FeAgNaBr₄ (space group P2/m) by LDA → magnetization M 0.57 μ_B/atom
YIn₂Sc₂N₅ (space group R3m) by r²SCAN → formation energy per atom -1.20 eV per atom
SnGa₂ZnN₄ (space group I-42m) by PBEsol → c13 135.9 GPa, c33 241.3 GPa, c44 121.4 GPa, Poisson's ratio νH in the Hill approximation 0.286, longitudinal wave speed cL in a polycrystal 6.606 km/s, polycrystalline shear wave velocity 3.615 km/s
PdCaTe (space group F-43m) by PET-OMat-S (machine-learned potential) → cell volume per atom 25.0 Å3/atom
MoV₂O₈ (space group Cmm2), +2% uniaxial strain along [100], other dimensions held by r²SCAN (remark: without LO-TO splitting) → highest phonon wavenumber at q = 0 (without LO–TO splitting) 1005 cm⁻¹
MgCdZnS3 (space group P3m1) by MACE-MPA-0 (machine-learned potential) → c44 16.58 GPa, Poisson's ratio νH in the Hill approximation 0.343, longitudinal wave speed cL in a polycrystal 4.845 km/s, polycrystalline shear wave velocity 2.370 km/s, ΘD (elastic) 277.9 K
Ru₇Nb (space group Cmm2) by rMS-RPBEl → density of electronic states g(E) within roughly 0.2 eV on either side of the Fermi level 0.857 states/eV per atom
MnNaO₂ (space group P2/c) by HISS → magnetization M 0.00 μ_B/atom